Simulation summary

We ran DFT-PBEsol on the (100) face of LiBaBi in #129 (14.9 Å film) and found that its ionization energy is 2.83 eV. We ran DFT-PBEsol on Hf3Al2 in #136 and found that its calculated band gap is 0.00 eV. We ran BEEF-vdW on a neutral Ta-on-W antisite (8-fold site) in TaW2Mo4 in I4mm (35-atom cell) and found that its density of states within about 0.4 eV of the Fermi level is 0.474 states/eV per atom. We ran DFT-HSE06 on neutral lithium in an interstitial position (Li_{i}) in Ba2Zr6O13 in #12 (42-atom cell) and found that its density of states within about 0.4 eV of the Fermi level is 0.122 states/eV per atom. We ran DFT-HSE06 on a tungsten-on-barium substitution (WBa) in rhombohedral Ba2BiTaO6 (1 in 6) and found that its mean distance from the doped site to its 3 nearest neighbours is 2.169 Å and its change in volume per atom is -3.041 %. When Ru substituting for Fe in FeIr7 in I4/mmm (1 in 4) is calculated with DFT-PBEsol, the lattice constant a is 5.385 Å, the lattice constant c is 7.618 Å, the mean distance from the doped site to its 12 nearest neighbours is 2.697 Å and the change in volume per atom is 0.329 %. We ran AM05 on Nb3Te4 in #176 and found that its density of states within about 0.4 eV of the Fermi level is 0.480 states/eV per atom. When the (100) face of RaPo3 in #127 (16.5 Å film) is calculated with DFT-HSE06, the electron affinity is 3.93 eV. When orthorhombic YNiO3 is calculated with DFT-r2SCAN, the lattice constant a is 5.490 Å, the lattice constant b is 7.396 Å and the lattice constant c is 5.170 Å. We ran DFT-r2SCAN on a bismuth-on-tungsten substitution (BiW) in Nb3WMo4 in #123 (1 in 4) and found that its density of states within about 0.4 eV of the Fermi level is 0.657 states/eV per atom. When Cs2KMoBr3Cl3 in #42 is calculated with optPBE-vdW, the formation energy is -1.71 eV per atom. We ran DFT-r2SCAN on Sr4As2Te in I41/amd and found that its calculated widest gap near the Fermi level is 1.578 eV and its calculated gap between filled and empty levels is 1.578 eV.